First-principles data

Task: estimate the r2SCAN with HSE06 band edges result for Cr on the Zr site in polar orthorhombic O$_{2}$Zr (remark: less sure for a partly filled d or f shell; the host's gap may be too narrow; this method missed its lab check).
Answer: transition level above valence band (+2/+1) 0.96 eV, transition level below conduction band (+2/+1) 4.54 eV, transition level above valence band (+1/0) 1.52 eV, transition level below conduction band (+1/0) 3.98 eV, transition level above valence band (0/-1) 2.08 eV and transition level below conduction band (0/-1) 3.42 eV

Q: What does r2SCAN with HSE06 band edges give for N at an interstitial site in α-AlF$_{3}$ (remark: a lower state may be missing; the guest may have taken a host atom's site; an unsure finite-size correction; the host's gap may be too narrow)?
A: The transition level above valence band (-1/-3) is 8.68 eV and the transition level below conduction band (-1/-3) is 1.83 eV.